Simulation summary

Within PBE, Pd₇Ga (space group P6̄m2, hexagonal) is found to have a shear modulus of 32.8 GPa and a modulus of elasticity in tension of 92 GPa.
TlPb2LuS4 (space group Cmmm) was studied in r²SCAN+rVV10, where its shear modulus equals 32 GPa and its modulus of elasticity in tension equals 82 GPa.
Within r²SCAN, GdIr₅ (space group P6/mmm, hexagonal) is found to have a shear modulus of 103 GPa and a modulus of elasticity in tension of 271 GPa.
V₃AsN (space group Cmcm, orthorhombic) was studied in r²SCAN, where its shear modulus equals 80 GPa and its modulus of elasticity in tension equals 205 GPa.
Cu3Au-type VIr₃ was studied in PBE, where its shear modulus equals 217 GPa and its modulus of elasticity in tension equals 532 GPa.
cubic Laves phase GdRh₂ was studied in r²SCAN, where its shear modulus equals 62 GPa and its modulus of elasticity in tension equals 165 GPa.
LiAu₂ (space group Fd3̄m, cubic) was studied in r²SCAN, where its shear modulus equals 30 GPa and its modulus of elasticity in tension equals 80 GPa.
WNBr₃ (space group P4̄2₁m, tetragonal) was studied in r²SCAN+rVV10, where its shear modulus equals 12 GPa and its modulus of elasticity in tension equals 30 GPa.